Calculated properties

crystal & space group & functional & formation energy from the elements [eV atom⁻¹] & lab value \\
\hline
monoclinic Mo$_{2}$PrLiO$_{8}$ & P2/c, no. 13 & r²SCANh & -2.54 & - \\
CsNa2As & Pmmn & r²SCAN+rVV10 & -0.52 & - \\
TiB3O6 & C2/c & r²SCAN & -2.52 & - \\
tetragonal V$_{3}$O$_{7}$ (trivanadium heptaoxide) & P4/nmm, no. 129 & r²SCAN & -2.53 & V3O7 (C2/c): formation enthalpy -2327.9 kJ/mol, or -2.4127 eV/atom (298 K) \\
orthorhombic HfSr$_{2}$O$_{4}$ & Pbam, no. 55 & HSE & -3.22 & - \\
Li2YSiN3 & C2/m & r²SCAN & -1.28 & - \\
PrClF2 & P-3m1 & r²SCAN+rVV10 & -3.91 & - \\
tetragonal TiSr$_{2}$GeO$_{6}$ & P4/mmm, no. 123 & r²SCAN+rVV10 & -3.04 & - \\
Lu5Pd4Pt5ZnSn4 & I-4 & r²SCAN & -0.97 & - \\
orthorhombic RuLa$_{2}$ & Pnma, no. 62 & r²SCAN & -0.32 & - \\
tetragonal Pt$_{5}$Ni$_{21}$Ta$_{5}$Te$_{10}$ & I4, no. 79 & r²SCAN & -0.35 & - \\
Cs3YRu4Si2P2 & Cmcm & r²SCAN+rVV10 & -0.74 & - \\